Simulation summary

crystal, symmetry, system, theory, remark, result
clean NiAl(110) surface, -, "O atom (bonded to H and C, and to Al of the surface) of intact adsorbed MeOH, coverage 1.08 × 10¹⁴ cm⁻²", PBEsol ΔSCF on r2SCAN+rVV10 geometries, "its lab check passed, but had no case like this", "core-level O 1s binding energy (from the Fermi level, calibrated to one measured line) 533.89 eV"
amorphous TiO₂ with 4.1 OH per 100 Å² of surface, -, "reaction O-H* + Ru(EtCp)2 → O-Ru(EtCp)* + EtCpH (Ru(EtCp)2 = bis(ethylcyclopentadienyl)ruthenium) at a full inhibitor layer of pyridine (bound by pyridine + H* → C5H6N*; 1.4 per nm²), less one molecule per cell,, A = 1.46 nm², P = 10 Pa", transition-state theory on rev-vdW-DF2//r2SCAN+rVV10, not checked against measurements; one patch of a glass that a learned potential made; with estimated vibrations, Arrhenius activation energy of the reaction from the adsorbed state (250 °C) 1.69 eV; log10 of the rate constant of the reaction from the adsorbed state in s⁻¹ (250 °C) -3.3; log10 of the reverse rate constant in s⁻¹ (250 °C) 8.0; Arrhenius activation energy of desorption of the gaseous product (250 °C) 0.72 eV; log10 of the rate constant of desorption of the gaseous product in s⁻¹ (250 °C) 11.3; log10 of the reaction probability per collision (250 °C) -14.9
amorphous Si₃N₄ surface with 4.3 NH₂ nm⁻² and 4.3 NH nm⁻², -, "reaction MeSO3H → O3SMe* + H* (by O-H scission, opening one of the surface's Si-N bonds; MeSO3H = methanesulfonic acid), A = 1.16 nm², P = 10 Pa", transition-state theory on r2SCAN+rVV10, this method missed its lab check on sticking probabilities; a higher saddle may lie on the way; its edge-sharing tetrahedra may be unusually reactive; one patch of a glass that a learned potential made; the slab has a lower form; with estimated vibrations, log10 of the prefactor of the reaction from the adsorbed state in s⁻¹ (250 °C) 12.3; log10 of the rate constant of the reaction from the adsorbed state in s⁻¹ (250 °C) 12.7
non-crystalline SiOₓ of composition x = 1.5 (Si₄₄O₆₆ cell), -, "reaction Si-Si + H2O → Si-OH + H-Si of one molecule with one Si-Si bond, one typical site, d(Si–Si) = 2.33 Å, attacked Si bound to 3 O + 1 Si, leaving Si to 1 O + 3 Si, ∠(attacked–leaving–neighbor) = 104°, 108°, 114°", transition-state theory on r2SCAN+rVV10, not checked against measurements; the glass is a bond-switching model; other bonds change too; the highest of 2 saddles; no tunnelling or back reaction, "log10 of the prefactor in s⁻¹ (including the zero-point term, 25 °C) 14.5; log10 of the rate constant in s⁻¹ (once the molecule is beside the bond, 400 °C) -4.8; log10 of the rate per bond in s⁻¹ (in equilibrium with the gas at 1 bar, 400 °C) -9.3; log10 of the prefactor in s⁻¹ (including the zero-point term, 400 °C) 13.3; log10 of the rate constant in s⁻¹ (once the molecule is beside the bond, 900 °C) 2.6; log10 of the rate per bond in s⁻¹ (in equilibrium with the gas at 1 bar, 900 °C) -3.0"
α-Al2O3, R-3c, "Sn on Al's site, charge 0, spin 1/2, about C3 symmetry, nucleus: O with 3 Al at 1.85 to 1.97 Å and 1 Sn at 2.21 Å, 2.21 Å from the atom with the most spin, mean of 3 alike", PBEsol on HSE06 geometries, this charge is never the stable one, isotropic ¹⁷O hyperfine coupling a -33.2 MHz; axial ¹⁷O hyperfine coupling b (A∥ = a + 2b) -5.73 MHz; quadrupole coupling eQVzz/h of ¹⁷O 2.08 MHz; net spin on the atom (in its Voronoi cell) 0.038 electrons
gas-phase abstraction Al(CH3CH(CH3)O)(CH3)2 + OH → Al(CH3CH(CH3)O)(CH2)(CH3) + H2O, -, -, ωB97X-D3(BJ), -, reaction entropy at 298 K and 1 bar 2.0 J/(mol K); zero-point contribution to the reaction enthalpy 0.5 kJ/mol
BN, F-43m, Ru on B's site, HSE06, -, "distance from the Ru atom to its nearest neighbour, N (charge +1) 1.82 Å; displacement of the Ru atom from the lattice site (charge +1) 0.02 Å; distance from the Ru atom to its nearest neighbour, N (charge 0) 1.85 Å; displacement of the Ru atom from the lattice site (charge 0) 0.11 Å; distance from the Ru atom to its nearest neighbour, N (charge -1) 1.87 Å; displacement of the Ru atom from the lattice site (charge -1) 0.05 Å"
4H-SiC, P6₃mc, "Vac(C)-Vac(Si), 4H polytype, charge 0, spin 1, on the hexagonal site of Si and the quasi-cubic site of C, about Cs symmetry, nucleus: Si with 4 C at 1.83 to 1.91 Å, 1.83 Å from the atom with the most spin, mean of 2 alike, the 2nd highest in isotropic coupling's size of 3 such", HSE06, the ground state is unsure; the isotropic part lacks core polarization, isotropic ²⁹Si hyperfine coupling a 12.5 MHz; axial ²⁹Si hyperfine coupling b (A∥ = a + 2b) 0.14 MHz
rhombohedral ZnInGaO₄, R3m, La(Zn) defect, HSE06 + a hydrogenic model with r2SCAN's band mass, less sure for a partly filled d or f shell; the host's gap may be too narrow; this method missed its lab check, transition level above valence band (+1/0) 3.01 eV; transition level below conduction band (+1/0) 0.03 eV
polar o-phase (Pca21) Hf₀.₅Zr₀.₅O₂(001) with NbN(110) top and bottom contacts shorted together, -, "8 cation layers, ordered alloy, rock-salt NbN strained to match the film, abrupt interfaces, single domain, polarization referenced to cubic fluorite", TASK on r2SCAN+rVV10 geometries, the same calculation in HSE06 missed its lab check, electron barrier (interface that the polarization points away from) 2.05 eV; electron barrier (interface that the polarization points toward) 0.58 eV; hole barrier (interface that the polarization points away from) 3.27 eV; hole barrier (interface that the polarization points toward) 4.74 eV
gaseous Zr(OtBu)3⁻, -, "singlet, anion of: tris(tert-butoxo)zirconium", ωB97X-D3(BJ), -, Hirshfeld charge on the Zr atom 0.18 e; Hirshfeld charge on each tert-butoxo ligand -0.39 e
gaseous BH2(NEtMe), -, name: (ethylmethylamino)borane, PBE0-D3(BJ)//ωB97X-D3(BJ), not checked against measurements, adiabatic ionization energy 8.88 eV
orthorhombic YNiGa₂, Cmcm, "crystal structure from r2SCAN, cell edges a, c, b in order of increasing length", LAK + Boltzmann transport with a constant relaxation time, the same calculation in r2SCAN missed its lab check on Hall coefficients for a constant mean free path; so anisotropic that a polycrystal's value can lie far from the mean, ordinary weak-field Hall coefficient at 295 K (negative if electron-like) (field along a) 0.799 ×10⁻¹⁰ m³/C; ordinary weak-field Hall coefficient at 295 K (negative if electron-like) (field along b) 2.96 ×10⁻¹⁰ m³/C; ordinary weak-field Hall coefficient at 295 K (negative if electron-like) (field along c) 3.79 ×10⁻¹⁰ m³/C; ordinary weak-field Hall coefficient at 295 K (negative if electron-like) (averaged over directions) 2.52 ×10⁻¹⁰ m³/C
amorphous In-Ga-Zn-O (In:Ga:Zn = 1:2:1), -, "O atom (bonded to 2 Ga and 1 Zn at 1.83 to 2.28 Å), defect-free, melt-quenched sample 2", r²SCAN, "such values missed their lab check; a learned potential made the glass; the sign means little, as η is near 1", quadrupole coupling C_Q of ¹⁷O -4.08 MHz; field-gradient asymmetry η 1
bare Ru(0001), -, "HfCl4 adsorbed on a full inhibitor layer of N,N-dimethylaniline (bound by PhNMe2 → C8H10N* + ½ H2; 1.9 per nm²), 1.57 nm² cell, gas at 10 Pa", transition-state theory on r2SCAN+rVV10, not checked against measurements; with estimated vibrations, "log10 of the equilibrium fractional coverage by the intact molecule, ignoring reactions (250 °C) -6.7"
cubic Co, Fm3̄m, "freestanding (111) thin film (t = 2.2 nm), 11 monolayers", GGA-PBEsol, not checked against measurements, excess energy over the bulk crystal (0 K) 0.145 eV/atom; excess energy per nominal surface area (0 K) 2.47 J/m²
Mo at the Se site of a free-standing 2H-phase Janus MoSSe monolayer, -, -, rev-vdW-DF2, -, most stable charge with Fermi level in mid gap 0.00 e
the aqueous cleavage of the Si-N bond of Si(CH3)(NH2)2-NHSiH3 (a cluster model of SiCN) by water, -, "3 further explicit waters, in pure water, associative path", PBE0-D3(BJ)/SMD//B3LYP-D4, this method missed its lab check; the change with temperature is unreliable; ωB97M-V's Si-N barriers are far below those from measured etch rates, "log10 of the Eyring rate per bond in s⁻¹ (80 °C, in pure water) 0.9; log10 of the Eyring rate per bond in s⁻¹ (160 °C, in pure water) 1.5"
C₂H₅* + O* -> C₂H₄* + OH* on Mo (111), -, -, r2SCAN+rVV10//rev-vdW-DF2, the same calculation in rev-vdW-DF2 missed its lab check, activation barrier from the separately adsorbed reactants 1.05 eV
amorphous Ta₂O₅ with 4.7 OH per 100 Å² of surface, -, "reaction O-H* + MoO2Cl2 → O-MoO2Cl* + HCl at a full inhibitor layer of trimethoxy(propyl)silane (bound by Si(nPr)(OMe)3 + H* → SiC5H13O2* + CH4O; 1.6 per nm²), less one molecule per cell,, simulation cell cross-section 1.27 nm²", optB88-vdW//r2SCAN+rVV10, not checked against measurements; one patch of a glass that a learned potential made; the slab has a lower form, reaction energy (from the separated reactants to the separated products) -0.16 eV
amorphous MgSiO3, -, "reaction Mg-O + HF → Mg-F + H-O of one molecule with one Mg-O bond, at one 3.05 Å bond picked as typical, with the attacked Mg bonded to 5 O, and the leaving O to 2 Si at angles of 77° and 149° to the bond", r2SCAN+rVV10, a learned potential made the glass; the attacked bond doesn't fully break, theoretical gap of the cell at Γ (at the transition state) 4.30 eV; theoretical gap of the cell at Γ (in the product) 4.29 eV
the gas-phase ion-pair formation e⁻ + SiEt2Cl → SiEt2⁺ + Cl⁻ + e⁻, -, -, ωB97M-V//ωB97X-D3(BJ), not checked against measurements, thermochemical threshold energy at 0 K 7.67 eV
oxygen-vacancy–sulfur complex near the interface of an amorphous Al₂O₃ film on amorphous InGaZnO₄, -, 5.1 Å from interface 1 on the amorphous Al₂O₃ side, r²SCAN, one site in one model; a nearby site is lower; a lower state of another sort isn't counted; a lower structure may be missing; not checked against measurements, binding energy (positive if bound) relative to a free S atom (charge +2 before and after) 2.06 eV; binding energy (positive if bound) relative to a free S atom (Fermi level at mid-gap of amorphous InGaZnO4) 2.06 eV; binding energy (positive if bound) relative to a free S atom (Fermi level at the CBM of amorphous InGaZnO4) 3.16 eV
antiparallel bilayer of WS2 on MoS2 sliding from AbA BaB to AbA CbC stacking, -, "registry given bottom first, anions in caps, strained to a shared lattice constant a", LDA, not checked against measurements, peak interlayer shear stress (out of AbA BaB stacking) 783 MPa
"AlN (wurtzite, overall cation-site occupancy: Mg 12.5%, Zr 12.5%, adjacent basal planes filled with dopants in turn)", -, "Al₃₆Mg₆Zr₆N₄₈ supercell, cell shape and volume relaxed to zero stress", GGA-PBEsol, not checked against measurements, lattice constant a 3.186 Å; lattice constant c 5.141 Å
SiH₃OH(ads) on Mo₃Si(110) with Si termination, -, -, rev-vdW-DF2, this method missed its lab check, "adsorption energy (negative if bound) -1.57 eV; formation energy (against H2O(g), SiH4(g) and H2(g)) -2.21 eV"
diamond cubic Si, Fd3̄m, "Y(Si) defect, charge 0, spin 1/2, about C1 symmetry, nucleus: Si with 4 Si at 2.36 to 2.37 Å, 3.07 Å from the atom with the most spin, mean of 2 alike", PBEsol on HSE06 geometries, sensitive to the k-mesh; the isotropic part lacks core polarization, isotropic ²⁹Si hyperfine coupling a -18.2 MHz; axial ²⁹Si hyperfine coupling b (A∥ = a + 2b) -0.79 MHz
free pair of neutral gallium and cesium atoms, -, "lowest-lying state found, measured from the free-atom dissociation limit", scalar-relativistic LDA, not checked against measurements, interaction energy (2.2 Å apart) 1.617 eV; interaction energy (2.4 Å apart) 0.325 eV; interaction energy (2.6 Å apart) -0.319 eV; interaction energy (2.8 Å apart) -0.599 eV
amorphous HfO₂ with 6.7 OH per 100 Å² of surface, -, "reaction O-[C4H12NSi]* + HfCp2Me2 → O-Hf(C5H5)2Me* + [C4H12NSi]Me (HfCp2Me2 = bis(cyclopentadienyl)dimethylhafnium) at a full inhibitor layer of bis(dimethylamino)dimethylsilane (bound by SiMe2(NMe2)2 + H* → SiC4H12N* + C2H7N; 1.7 per nm²), less one molecule per cell,, A = 1.19 nm², P = 10 Pa", transition-state theory on rev-vdW-DF2//r2SCAN+rVV10, not checked against measurements; an unconfirmed saddle; one patch of a glass that a learned potential made; other bonds change too; with estimated vibrations, log10 of the rate constant of the reaction from the adsorbed state in s⁻¹ (250 °C) -15.1
SiCl₃F* ⟶ SiCl₂F* + Cl* at the Si-terminated (011) facet of PtSi (lattice constants b < a < c), -, -, rev-vdW-DF2, -, Si-Cl distance in the transition state (breaking bond) 2.11 Å; magnitude of the transition state's imaginary frequency (rigid slab) 57 cm-1; net Bader charge on the adsorbate in the transition state -0.27 e; zero-point correction to the forward barrier -0.02 eV
an extra Tl atom in amorphous SiO2, -, mean over cells' lowest sites, DD-PBE0 on r2SCAN geometries, not checked against measurements; a learned potential made the glass, transition level above valence band (+1/0) 7.85 eV
the gas-phase reaction Ta(nPr)F4 → TaHF4 + propene, -, -, r2SCAN-D4//PBE0-D3(BJ), not checked against measurements; the saddle lies below the separated products, activation enthalpy at 298 K (one step) 122.4 kJ/mol